First-principles data

Rh(111) with adsorbed cyclo-CH2CH2CH2CH2CH2CH was studied in rev-vdW-DF2 (remark: this method missed its lab check), where its formation energy ΔEf with respect to gaseous CH4 and H2 equals 3.64 eV.